r²SCAN+rVV10 predicts that the etch step (*Ge)2(*GeCl)GeCl + HCl(g) → (*Ge)2GeCl2 + *GeHCl (HCl breaking the Ge-Ge dimer bond) on Ge(100)-(2×1):Cl with one Cl on each dimer atom (cell area 1.28 nm²) has a germanium-chlorine distance in the transition-state geometry, for the bond that forms of 2.51 Å, a germanium-hydrogen distance in the transition-state geometry, for the bond that forms of 1.99 Å, a r(Cl-H) at the TS, bond broken of 1.40 Å, a Ge···Ge separation in the transition state, a bond that is broken of 3.12 Å and a lower bound on the imaginary frequency of the first-order saddle point of 422 cm^-1.